First-principles data

According to r2SCAN, Cr1 Mo3 Zr2 (space group R-3m) has an electrons per atom (filled shells, Zr 4d) of 2.9, a band centre from the Fermi level (filled shells, Zr 4d) of -1.67 eV, an electrons per atom (filled shells, Mo 4d) of 5.3, a band centre from the Fermi level (filled shells, Mo 4d) of -2.19 eV, an electrons per atom (filled shells, Cr 3d) of 5.0 and a band centre from the Fermi level (filled shells, Cr 3d) of -1.81 eV. According to r2SCAN, Ba1 S2 Se1 Ti1 (space group C2221) has a nearest neighbours (Ti–S) of 2.28 Å, a nearest neighbours (Ti–Se) of 2.58 Å and a nearest neighbours (Ba–S) of 3.41 Å. According to r2SCAN, Sc3PtGaAl2Ge2 (space group Amm2) has an electrons per atom (filled shells, Sc 3d) of 1.9, a band centre from the Fermi level (filled shells, Sc 3d) of -2.48 eV, an electrons per atom (filled shells, Pt 5d) of 8.9, a band centre from the Fermi level (filled shells, Pt 5d) of -4.83 eV, an electrons per atom (filled shells, Ga 4s) of 1.1 and a band centre from the Fermi level (filled shells, Ga 4s) of -7.73 eV. At the r2SCAN+rVV10 level, Rb2NpCl2F4 (space group C2/m) shows an energy above hull of 128 meV/atom, a cohesive energy of 4.54 eV/atom, a density of 4.13 g/cm³ and a formation energy with spin-orbit coupling of -3.143 eV/atom. According to r2SCAN+rVV10, Bi2 Cs3 Np1 Se6 (space group C2/m) has an electron density of states mass of 0.89 m_e, an effective density of conduction states at 300 K of 2.1e+19 per cm³, a distance to the next conduction band of its spin of 0.41 eV, a hole density of states mass of 13 m_e, an effective density of valence states at 300 K of 1.2e+21 per cm³ and a distance to the next valence band of its spin of 0.11 eV. At the r2SCAN level, Ce1 Na2 S4 Y1 (space group P2/m) shows a magnetic moment of 0.1 μB per atom. At the r2SCAN+U level, La1 Mn3 O9 Sr2 (space group C2/c) shows a states at the Fermi level of 0.009 per eV per atom. According to r2SCAN+rVV10, C14H10CuO4 (space group P21/c) has an effective density of valence states at 300 K of 2e+20 per cm³, a distance to the next valence band of its spin of 0.00 eV and a distance to the valence top of the other spin of 0.10 eV.